{"formula": "CdLiI3", "sg": "C2/m, #12", "case": "uniaxially strained by -1.6% along [100]", "xc": "r2SCAN+D3(BJ)", "computed E_gap [eV]": 3.01}
{"formula": "Ba2CoOsO6", "sg": "P4/mmm", "case": "P4/mmm order with 33% unlike pairs", "xc": "PBEsol", "volume [Å³ per atom]": 12.6}